Calculated properties

At the MGGAC level, Al2TeSe4 [I4/m] shows a mean electron effective mass of 0.74 electron masses.